Calculations on O3PbSb (space group #225) with SevenNet-l3i5 (machine-learned potential) yield a V/N of 15.1 A^3/atom. With DFT (PBEsol), we obtain for NZr (space group #194) a mass density of 7.113 g/cc, a ⟨d_NN⟩ of 2.311 angstrom, a length of lattice vector a of 3.168 angstrom, a unit cell dimension c of 5.652 angstrom and an average nearest-neighbor distance at the 6-coordinate Zr site of 2.311 angstrom. Experimentally, NZr (fcc, Fm-3m) has a density of 7.35 g/cm³. With AM05, we obtain for δ-NW (space group #187) a density of electronic states g(E) within roughly 0.2 eV on either side of the Fermi level of 0.488 states/eV per atom, a ⟨v_F⟩ of 7.335 10⁵ m/s, a G_VRH of 187.3 GPa, a Hill-averaged Young's modulus of 488.3 GPa, an elastic constant C11 of 701.5 GPa and an elastic constant C12 of 213.2 GPa. Experiment gives NW (phase not stated) a Young's modulus of 390 GPa (single crystal). With r2SCAN meta-GGA, we obtain for cubic CsGeCl3 (space group Pm-3m) a hole effective mass (harmonic mean over directions) of 0.090 m₀, a G_VRH of 17.12 GPa, a Hill-averaged Young's modulus of 43.35 GPa, an elastic constant C11 of 64.08 GPa and an elastic constant C12 of 14.32 GPa. With DFT (PBE), we obtain for Al4InN6Y (space group #8) (remark: doubtful: it includes the strain energy of another functional's geometry) an E_form of -1.08 eV per atom. With GW (G₀W₀@PBEsol), we obtain for WMoO4 (space group P-6m2) (+0.5% uniaxial strain along [1-100]) a calculated band gap of 1.21 eV. With DFT (PBEsol), we obtain for rock-salt HfC (space group Fm-3m) an E_form of -1.03 eV per atom. When HfC (Fm-3m) is measured, the formation enthalpy is -225.9 kJ/mol (cubic, 298 K). Calculations on Zr3Te2S (space group R32) (+1.6% biaxial strain in the (0001) plane) with DFT-LDA (remark: without LO-TO splitting) yield an ω_max(Γ) of 258 cm^-1. With DFT (PBEsol), we obtain for Ga3In2P5 (space group #160) a V/N of 22.2 A^3/atom. With DFT (PBE), we obtain for Sc3GaN4 (space group Cmmm) a calculated band gap of 0.44 eV. Calculations on Cs2BaZrS4 (space group P-3m1) with PET-OMat-S (machine-learned potential) yield a K_0 of 26 GPa. With CHGNet 0.3.0 (machine-learned potential), we obtain for BrKO3 (space group #160) (-2% biaxial strain in the (0001) plane) a strain energy of 1.360 meV atom⁻¹ and an avg. in-plane stress (+ = tension) of -0.643 GPa.